Calculated properties

crystal; symmetry; case; functional; result
B19 TiAu; Pmma; (100) surface, 9.2 Å film; DFT-r2SCAN; "DOS within ~0.2 eV of E_F 0.818 states/eV per atom; electron spin polarization in an energy window around E_F 23.55 %; highest spin moment of any atom 1.222 μ_B"
Y3Te2Se; I4/mmm; (110) surface, 8.9 Å film; DFT-PBEsol; DOS within ~0.2 eV of E_F 0.518 states/eV per atom